rhombohedral TiAlGa2O6 in #146 by r2SCAN => net magnetic moment 0.10 μB per atom
monoclinic Co6Pd in #12 by PBEsol => net magnetic moment 1.47 μB per atom
cubic FeCoMn2(110) surface in #216, 4.0 Å slab by r²SCAN+rVV10 => net magnetic moment 3.19 μB per atom
Ni2GeO4 in Fd-3m by r2SCAN (remark: doubtful) => net magnetic moment 0.57 μB per atom
kagome iron monogermanide(10-10) surface, 10.0 Å slab by PBE => net magnetic moment 0.83 μB per atom
orthorhombic H2CrO2 in #36, 2D form, number of layers: 1 by HSEsol (remark: not the ground state) => net magnetic moment 0.80 μB per atom
orthorhombic FeGeSi(010) surface in #46, 11.4 Å slab by PBEsol => net magnetic moment 0.30 μB per atom
L12 MnNi3 in Pm-3m, (111) surface, 8.1 Å film by LDA => net magnetic moment 1.33 μB per atom
trigonal VAlBi(0001) surface in #151, 12.1 Å slab by PBE (remark: doubtful) => net magnetic moment 0.17 μB per atom
CoAg in P-6m2, (11-20) surface, 8.1 Å film by RPBE => net magnetic moment 0.93 μB per atom
trigonal CdMnTe2(11-20) surface in #164, 6.2 Å slab by PBEsol => net magnetic moment 1.17 μB per atom
MnPBr in Pca21, (100) surface, 8.8 Å film by PBE (remark: not the ground state) => net magnetic moment 1.00 μB per atom
hexagonal MgMn6Sn3Ge3 in #187 by WC => net magnetic moment 1.06 μB per atom
L10 CoPt(110) surface, 9.4 Å slab by PBE => net magnetic moment 1.16 μB per atom
MnFeNi2 in I-4m2, (100) surface, 3.6 Å film by PBE => net magnetic moment 2.11 μB per atom
MnZnOTe in P3m1, (11-20) surface, 3.9 Å film by LDA+U => net magnetic moment 1.25 μB per atom
awaruite (Ni3Fe), (111) slab, 6.1 Å slab by revPBE => net magnetic moment 1.29 μB per atom
RhCo in P-6m2, (11-20) surface, 4.0 Å film by PBE => net magnetic moment 1.45 μB per atom
rhombohedral CoPd(11-20) surface in #166, 6.7 Å slab by LDA => net magnetic moment 1.09 μB per atom
MnZnCl4 in C2/m by B3LYP => net magnetic moment 0.83 μB per atom
L10 NiFe in P4/mmm, (110) surface, 7.1 Å film by PBE => net magnetic moment 1.69 μB per atom
monoclinic Co3FeNi2P4 in #6 by LDA => net magnetic moment 0.05 μB per atom
hexagonal MnNiAl in #194 by LDA => net magnetic moment 1.04 μB per atom
alpha-titanous chloride in #148, 2D form, 2-layer by PBE => net magnetic moment 0.25 μB per atom
tetragonal MnFePtNi(110) surface in #99, 9.5 Å slab by r2SCAN => net magnetic moment 2.06 μB per atom
fcc nickel(001) surface, 15.8 Å slab by PBEsol => net magnetic moment 0.65 μB per atom
tetragonal Mn2NiSi in #119 by PBEsol (remark: doubtful) => net magnetic moment 0.10 μB per atom
monoclinic MnSSe in #10 by LDA => net magnetic moment 0.87 μB per atom
rhombohedral Ta5NbFe7 in #160 by PBE => net magnetic moment 0.67 μB per atom
MnFeAs in P-62m by PBE => net magnetic moment 1.48 μB per atom
iron monosilicide (FeSi), slab model of the (001) surface, ~9 Å thick, outermost Fe replaced by Ru by r²SCAN+rVV10 => net magnetic moment 0.46 μB per atom
CoAl in R-3m, (11-20) surface, 4.1 Å film by PBEsol => net magnetic moment 0.49 μB per atom